HSE06+D3 gives Bi₂C (P-3m1) a crystallographic density Dx of 9.33 g/cc.